With r2SCAN+rVV10, we obtain for amorphous aluminum calcium silicon oxynitride (Al0.66Ca0.2Si0.14O1.125N0.23) (remark: a learned potential made the glass) an electronic dielectric constant of 3.00 and a static dielectric constant of 8.95. With r2SCAN+rVV10, we obtain for amorphous silicon calcium oxynitride (Si0.56Ca0.44O0.932N0.419) (remark: a learned potential made the glass) an electronic dielectric constant of 3.15 and a static dielectric constant of 10.0.